DFT results

c-In$_2$O$_3$, point defect Be$_\text{In}$, on the In site with 6 O neighbours at a mean 2.19 Å, net spin 2 μB at charge +1 and 1 μB at charge 0 by DD-r2SCAN (remark: the same atoms are lower as another defect; such values missed their lab check) -> relaxation energy (charge +1, from the geometry of charge 0) 1.10 eV, Huang Rhys factor (charge +1, from the geometry of charge 0) 35, effective phonon energy (charge +1, along the +1/0 configuration coordinate) 28 meV, relaxation energy (charge 0, from the geometry of charge +1) 1.22 eV, Huang Rhys factor (charge 0, from the geometry of charge +1) 35, effective phonon energy (charge 0, along the +1/0 configuration coordinate) 31 meV
C15 ZrMo$_2$ (No. 227), averaged over orientations, single crystal with fully diffuse surfaces by PBEsol + a Boltzmann size-effect model (remark: not checked against measurements; its bulk resistivity comes from a calculation that missed its lab check) -> thin-film resistivity at 295 K (5 nm thick) 23.3 μΩ cm, thin-film resistivity at 295 K (10 nm thick) 18.0 μΩ cm, thin-film resistivity at 295 K (20 nm thick) 15.2 μΩ cm, thin-film resistivity at 295 K (50 nm thick) 13.5 μΩ cm
dissociative attachment (e + CrCl → Cr⁻ + Cl, gas phase) by PBE0-D3(BJ)//ωB97X-D3(BJ) (remark: not checked against measurements) -> thermochemical threshold energy at 0 K 3.44 eV
AlB2-type YB$_2$ (No. 191) by r2SCAN + Boltzmann transport with electron-phonon scattering (remark: this method missed its lab check) -> phonon-limited resistivity at 295 K (along a) 13.8 μΩ cm, phonon-limited resistivity at 295 K (along c) 15.2 μΩ cm, phonon-limited resistivity at 295 K (from the conductivity's mean over directions) 14.2 μΩ cm, electron mean free path at 295 K, as ρλ over the phonon-limited resistivity 8.71 nm
the aqueous equilibrium [V(OH)(H2O)5]²⁺ ⇌ [V(OH)2(H2O)4]⁺ + H⁺ by LC-ωPBE-D3(BJ)/SMD//B3LYP-D4 with no outer waters and a literature proton hydration energy (remark: the same calculation in ωB97M-V/SMD missed its lab check; the method's mean absolute error on like measurements is 4.1 log units) -> pKa at 25 °C 2.7
conversion of surface-bound Al(CH$_3$)$_3$Cl and MoO$_2$Cl into surface-bound Al(CH$_3$)$_2$Cl and MoO$_2$(CH$_3$)Cl on Mo(110) by optB88-vdW//rev-vdW-DF2 (remark: this method puts whole depositions too far uphill; a pose with a barely broken bond is lower) -> reaction energy (each species adsorbed separately) -0.71 eV
amorphous InGaZnO4, O atom (bonded to 1 In, 1 Ga and 2 Zn at 1.84 to 2.42 Å), defect-free, quenched sample 8 by r2SCAN with semicore states (remark: such values missed their lab check; a learned potential made the glass) -> quadrupole coupling C_Q of ¹⁷O 3.81 MHz
tetragonal (P42/nmc) ZrO2 with Sr on 3.12% of the cation sites and compensating vacancies on 1.56% of the O sites, clamped to the polar phase's (001) plane at +1% biaxial strain, in its own lowest orientation, one quasi-random Zr31SrO63 cell by r2SCAN+rVV10 (remark: not checked against measurements; the tetragonal cell is distorted, and is tetragonal only on average) -> mean optical permittivity 4.96
4H-SiC (P63mc), Si on C's site, 4H polytype, charge +1, nearly C3v symmetry, local vibrational mode: the only one, in a phonon gap by r²SCAN (remark: its lab check passed, but had no case like this; may depend on the cell's size and k-points) -> isotope shift of the harmonic wavenumber (³⁰Si in place of ²⁸Si at the defect's Si) -10.0 cm-1
pristine IrO$_2$(110) surface, etch step CH3Cl(g) → CH3 (on 1 Ir) + Cl (on 1 Ir) (CH3Cl breaking its C-Cl bond), 1.20 nm² cell by transition-state theory on rev-vdW-DF2//r2SCAN+rVV10 (remark: not checked against measurements; its electronic state is in doubt) -> log10 of the rate of crossing the barrier in s⁻¹ (from the gas at 1 Torr, per free site, 600 °C) 4.2, log10 of the rate constant of crossing the barrier in s⁻¹ (from the adsorbed state, 25 °C) -1.6, log10 of the rate constant of crossing the barrier in s⁻¹ (from the adsorbed state, 250 °C) 4.2, log10 of the rate constant of crossing the barrier in s⁻¹ (from the adsorbed state, 600 °C) 7.3
SiH_ads → H_ads + Si_ads on Si-precovered Rh(211), with 20.6 × 10^14 Si atoms/cm² already on the surface, 1.07 nm² cell by r2SCAN+rVV10//rev-vdW-DF2 (remark: the same calculation in rev-vdW-DF2 missed its lab check on clean surfaces' barriers; the surface itself rearranges; the layer rearranges into a lower form than its reference; an adsorbed state may be short-lived; the layer has a lower arrangement that the search missed; the barrier may be too high, as the path starts above the reactants' lowest state; counts from the reactant's rearranged layer; the top may be too high, as its layer is in a higher form than the reactant's; a lower path, on which other bonds change too, may exist; the slab's lower magnetic state isn't used) -> reverse activation barrier from the separately adsorbed products 0.94 eV
SrTiO$_3$ in the perovskite structure with 4 La and 4 Ga substituting for Sr and Ti, respectively, per 8 f.u., one quasi-random cell, stress-free, space group P1, pseudocubic axes a ≤ b ≤ c by GGA-PBEsol (remark: not checked against measurements; omits the quantum motion that keeps real SrTiO3 non-polar; includes local shifts around the defects) -> mean polar displacement of Ti along a 0.011 Å, mean polar displacement of Ti along b 0.009 Å, mean polar displacement of Ti along c 0.018 Å